DFT results

DFT (PBEsol) gives the polar Pca2₁ phase of ZrO2 with 6.25 cat.% Al and F on 3.12% of anion sites (fully relaxed, single Zr30Al2O62F2 SQS) (remark: not checked against measurements) a Hill average of the bulk modulus, K_H of 192 GPa and a Hill-averaged shear modulus of 87 GPa.